Task: estimate the rev-vdW-DF2 result for RuRhCoAl3 (space group P3m1, No. 156).
Answer: density of states within about 0.4 eV of the Fermi level 0.296 states/eV per atom

Task: estimate the DFT-r2SCAN result for Ca2ScPd3As4 (space group P-4m2, No. 115).
Answer: lattice constant a 4.266 Å and lattice constant c 10.96 Å

Task: estimate the PET-OMAD-S (machine-learned potential) result for a Ge(Al) center (next to 6 Rh and 2 Ru) in RuRh5Al6 (space group Immm, No. 71) (substitution level 1/12).
Answer: substitution energy 1.13 eV

Task: estimate the DFT-r2SCAN result for TiTaMoAl(110) surface (space group P4mm, No. 99) (slab thickness = 6.9 Å).
Answer: surface energy 2.39 J/m2

Task: estimate the MACE-MPA-0 (machine-learned potential) result for HfZr3Ti4Al6 (space group Imm2, No. 44).
Answer: shear modulus (Hill average) 43.87 GPa, Young's modulus (Hill average) 114.8 GPa, highest zone-centre vibration of the computed cell 325.1 cm⁻¹, energy of mixing from Hf2Ti2Al3 and Zr2Ti2Al3 in the P6/mmm structure 0.466 meV/atom, Poisson's ratio (Hill average) 0.308 and longitudinal speed of sound in a polycrystal 5.479 km/s

Q: What does DFT-HSE06 give for Ta3W2C5(010) surface (space group Immm, No. 71) (slab thickness = 4.4 Å) (remark: doubtful: it includes the strain energy of another functional's geometry)?
A: The surface energy is 1.57 J/m2.

Q: What does vdW-DF3-opt1 give for V2CuGa(010) surface (space group P21/m, No. 11) (slab thickness = 9.4 Å)?
A: The work function is 4.20 eV.

Q: What does HSE06+D3(BJ) give for an isolated sheet of OsO2Cl2 (space group I4/mmm, No. 139) (layer count 3) (remark: doubtful: the run may have ended in a false, metastable or unconverged electronic or spin state)?
A: The net moment is 0.16 μB/atom.

Task: estimate the DFT-HSE06 result for ZrFe4Si2 (space group P42/mnm, No. 136) (remark: doubtful).
Answer: energy of formation -0.37 eV/atom

Task: estimate the OFR2 result for a neutral Bi-on-Ni antisite in NiBiSe (space group P213) (24-atom cell, from the pure elements) (remark: doubtful: it includes the strain energy of another functional's geometry).
Answer: defect formation energy 1.82 eV

Task: estimate the DFT-HSE06 result for Pt3O4(111) surface (space group Pm-3n, No. 223) (slab thickness = 6.4 Å) (remark: doubtful: it includes the strain energy of another functional's geometry).
Answer: surface energy 1.75 J/m2

Task: estimate the DFT-HSE06 result for a Zr(Hf)^× center (site 2 of 2) in Hf4Zr3N7 (space group C2/m, No. 12) (42-atom supercell).
Answer: density of states within about 0.4 eV of the Fermi level 0.278 states/eV per atom

Q: What does HSEsol give for CsPb2Cl5(100) surface (space group Immm, No. 71) (slab thickness = 8.7 Å)?
A: The ionization energy is 7.02 eV.

Q: What does DFT-PBEsol give for TiSb3P (space group Pm, No. 6)?
A: The theoretical band gap is 0.00 eV.

Task: estimate the rVV10 result for Ag substituting for Mo in α-MoO3 (space group Pnma) (12.5% Ag) (remark: doubtful: the moment doesn't fit the electron count, so bands are partly filled on this k-mesh).
Answer: net spin moment of the cell 1.923 μB and largest spin moment on one atom 0.874 μB

Task: estimate the DFT-HSE06 result for Zr2V3Ru (space group P63/mmc, No. 194).
Answer: density of states within about 0.4 eV of the Fermi level 0.681 states/eV per atom

Task: estimate the vdW-DF3-opt2 result for Zr4GaSi(101) surface (space group P4/mcc, No. 124) (slab thickness = 8.3 Å).
Answer: density of states within about 0.2 eV of the Fermi level 0.983 states/eV per atom

Q: What does DFT-HSE06 give for a v(O)^× center (4-fold site) in V6WO12 (space group R-3, No. 148) (38-atom simulation cell, with respect to the elemental phases) (remark: doubtful: it includes the strain energy of another functional's geometry)?
A: The defect formation energy is 5.09 eV.

Task: estimate the DFT-r2SCAN result for Br substituting for Te (site 2 of 4) in HgZn5Te6 (space group R3) (1 in 12) (remark: doubtful: this method may have relaxed the cell to another structure than the given one).
Answer: substitution energy 0.99 eV

Q: What does DFT (LDA) give for a V(Si)^× center (site 4 of 4) in SnSi2 (space group P2/m, No. 10) (24-site supercell, μ_Si at the Si-rich limit) (remark: doubtful: it includes the strain energy of another functional's geometry)?
A: The defect formation energy is 1.38 eV.

Q: What does rVV10 give for a sheet of Pd2GeO6 (space group C2/m) (1 layer)?
A: The cleavage energy is 0.43 J/m2.

Task: estimate the DFT-PBEsol result for TlHfS2F(100) surface (space group P21/m, No. 11) (slab thickness = 15.0 Å).
Answer: electron affinity 4.76 eV

Task: estimate the vdW-DF3-opt2 result for Sr2CuO3 (space group Immm, No. 71).
Answer: density of states within about 0.4 eV of the Fermi level 0.129 states/eV per atom

Q: What does DFT-r2SCAN give for Fe substituting for Si in Ti5Si3 (space group P63/mcm) (1 in 12)?
A: The lattice constant a is 7.430 Å, the lattice constant c is 5.123 Å, the mean distance from the doped site to its 11 nearest neighbours is 2.652 Å and the change in volume per atom is -0.381 %.

Q: What does MACE-MPA-0 (machine-learned potential) give for PdNiSn (space group P-62m, No. 189)?
A: The energy of formation is -0.30 eV/atom.

Task: estimate the r2SCAN+D3(BJ) result for In substituting for Sn (next to 4 S and 2 Se) in HfSnS2Se2 (space group C2/m) (1 in 4).
Answer: lattice constant a 25.32 Å, lattice constant b 3.704 Å, lattice constant c 6.419 Å, mean distance from the doped site to its 6 nearest neighbours 2.656 Å and change in volume per atom 0.287 %

Q: What does DFT-PBEsol give for KLiCu2Br4 (space group I222, No. 23)?
A: The lowest optical phonon at the zone centre (negative if imaginary) is 28.68 cm⁻¹.

Q: What does DFT-r2SCAN give for In4AlPAs4 (space group I-4m2, No. 119)?
A: The lattice constant a is 4.224 Å and the lattice constant c is 29.93 Å.

Q: What does DFT-PBEsol give for a v(Mo)^× center (next to 4 Mo and 4 V) in V2Mo3 (space group R-3m, No. 166) (35-site supercell, μ_Mo at the Mo-rich limit)?
A: The defect formation energy is 3.92 eV.

Task: estimate the BEEF-vdW result for a Pd(Pt) center in CoPt3Se8 (space group R-3m, No. 166) (x_Pd = 16.7%).
Answer: density of states within about 0.4 eV of the Fermi level 0.410 states/eV per atom

Q: What does DFT-HSE06 give for Fe2P-type Pt2Ge (space group P-62m)?
A: The density of states within about 0.4 eV of the Fermi level is 0.171 states/eV per atom.

Q: What does DFT-HSE06 give for GeBiTe3 (space group P-1)?
A: The density of states within about 0.4 eV of the Fermi level is 0.457 states/eV per atom.